Calculated properties

At the r2SCAN+rVV10 level, a free-standing (110) film of 8 cation layers cut from polar orthorhombic (Pca21) Hf0.5Zr0.5O2 (polar axis c, Hf and Zr in alternate planes, with 3 × (O replaced by 2 F) on each face per 37 Å² cell) (remark: not checked against measurements; it may have no barrier to the lower form; only metastable; the k-mesh can miss a band edge) shows an E_ea relative to the bulk conduction-band edge (mean of both sides) of 5.25 eV.
At the HSE06 on r2SCAN+rVV10 geometries level, a free-standing (100) slab of polar orthorhombic (Pca21) HfO2 with 3 cation layers (uncapped clean surfaces, c-axis polar) (remark: not checked against measurements; it may have no barrier to the lower form; only metastable; the k-mesh can miss a band edge) shows an E_ea relative to the bulk conduction-band edge (mean of both sides) of 2.19 eV.
According to one-shot HSE06 on r2SCAN+rVV10 orbitals and geometries, a cubic-derived (Fm-3m) ZrO2 (111) film with 5 layers of metal ions and vacuum on both sides (at -1.5% biaxial strain, bare, held to its symmetry) (remark: not checked against measurements; keeps its phase only while its symmetry is held; the k-mesh can miss a band edge) has an E_ea relative to the bulk conduction-band edge (mean of both sides) of 2.92 eV.
According to one-shot HSE06 on r2SCAN+rVV10 orbitals and geometries, a freestanding anatase-phase (I41/amd) TiO2 nanosheet with (101) faces and 4 cation layers (2×1 supercell, 2 NH3 adsorbed on each surface per 39 Å² cell) (remark: not checked against measurements; sensitive to the arrangement of H; one-shot gaps come out too wide in this compound; the k-mesh can miss a band edge) has an E_ea relative to the bulk conduction-band edge (mean of both sides) of 1.38 eV.
At the one-shot HSE06 on r2SCAN+rVV10 orbitals and geometries level, a free-standing (0001) film of 3 cation layers cut from wurtzite (P63mc) ZnO (2×2 cell, with 2 × (F⁻ added on the positive face and H⁺ added on the negative face) per 36 Å² cell) (remark: not checked against measurements; sensitive to the arrangement of H; the k-mesh can miss a band edge) shows a bulk-based EA of the positively polarized surface of 5.24 eV and an electron affinity from the bulk CBM at the negative polar surface of 3.47 eV.